Calculations on Ir₂Zr₂Ca(114) surface in I4/mmm with DFT-r2SCAN yield a work function of 3.3 eV. With Boltzmann equation in the hybrid HSE06, with Al's mass set to 69.7, we obtain for Al2Si2O7 in C2/c (temperature: 300, grain: 20, mass of: Al, mass: 69.7) an average lattice thermal conductivity at 300 K from the Boltzmann transport equation (HSE06, mass of one element changed) of 19.95 W/(m·K), a directionally averaged lattice thermal conductivity of the isotopically pure crystal at 300 K from the Boltzmann transport equation using HSE06, with an altered atomic mass for one element of 19.98 W/(m·K), a mean relative phonon linewidth at 300 K (BTE, HSE06, one element's mass changed) of 0.88 %, a relative coherence contribution to the lattice thermal conductivity at 300 K (BTE, HSE06, mass of one element modified) of 1.96 %, a HSE06-BTE ratio of four-phonon to total scattering for heat-conducting modes at T = 300 K, with the mass of one atomic species altered of 6.8 % and a phonon mean free path at 50% cumulative lattice thermal conductivity at 300 K (BTE, HSE06, one element's mass changed) of 157.0 nm.